formula & symmetry & theory & result \\
\hline
monoclinic iron vanadium oxide FeV₂O₆ & C2/m & r2SCAN+U & CBM effective mass 5.70 m0 \\
tetragonal intermetallic HfRhCu₂ & I4/mmm & r²SCAN & volume-normalized absorption cross section of a small nanosphere in water (400–700 nm) 7.2 μm²/μm³; volume-normalized absorption cross section of a small nanosphere in water (700–1350 nm) 5.9 μm²/μm³ \\
CrRh3Se4 & P-43m & r²SCAN & intraband plasma frequency 1.82 eV; Fermi-surface rms average of vF 2.61 ×10⁵ m/s; product of electrical resistivity ρ and carrier mean free path λ 41.2 ×10⁻¹⁶ Ω m² \\
Sc2W4Al3C3 & C2/c & r²SCAN & scandium electric field gradient (Vzz) 1.51 ×10²¹ V/m²; asymmetry parameter of the electric field gradient at Sc 0.92; modulus of the scandium nuclear quadrupole coupling e²Qq/h 8.01 MHz; Sc NQR frequency ν_NQR (highest line) 1.56 MHz \\
rhombohedral intermetallic Y₂Ru₂Zn₁₅ & R-3m & r²SCAN & yttrium electric field gradient (Vzz) -1.81 ×10²¹ V/m²; asymmetry parameter of the electric field gradient at Y 0.00; ruthenium electric field gradient (Vzz) 3.87 ×10²¹ V/m²; asymmetry parameter of the electric field gradient at Ru 0.00; modulus of the ruthenium nuclear quadrupole coupling e²Qq/h 43.0 MHz; Ru NQR frequency ν_NQR (highest line) 12.9 MHz \\
MoNi3P2 & Pmc21 & r²SCAN & interband ε2 averaged over 800–2500 nm 39 \\
tetragonal zirconium ruthenium gallium boride Zr₂Ru₅GaB₂ & P4/mbm & r²SCAN & CIE L* 74; a* value 2; CIELAB b* (+ yellow, − blue) -2; chroma C* 3 \\
orthorhombic Cs₂Zn₃GeP₄ & C222 & r2SCAN+rVV10 & cesium electric field gradient (Vzz) -5.52 ×10²¹ V/m²; asymmetry parameter of the electric field gradient at Cs 0.17; modulus of the cesium nuclear quadrupole coupling e²Qq/h 0.458 MHz; Cs NQR frequency ν_NQR (highest line) 0.098 MHz; germanium electric field gradient (Vzz) -2.06 ×10²¹ V/m²; asymmetry parameter of the electric field gradient at Ge 0.01 \\
monoclinic thallium indium sulfide TlInS & P2₁/m & r2SCAN+rVV10 & volume per atom 27.7 Å³/atom \\
tetragonal intermetallic Y₅GaAl₂ & I4/mcm & r²SCAN & mean atoms-in-molecules (AIM) charge on Y 1.32 e; mean atoms-in-molecules (AIM) charge on Ga -2.54 e; mean atoms-in-molecules (AIM) charge on Al -2.01 e \\
Pd7Sn & Fm-3m & r²SCAN & tin electric field gradient (Vzz) 0.00 ×10²¹ V/m² \\
triclinic Nb₂O₅ (niobia) & P-1 & r²SCAN & electron effective mass mn* (density of states) 3.9 m0; effective density of states in the conduction band at 300 K 1.9e+20 cm^-3; energy distance from the lowest conduction band to the next 0.00 eV; mh 10 m0; valence-band density-of-states effective mass 7.6 m0; effective density of states at the valence band edge at 300 K 5.3e+20 cm^-3 \\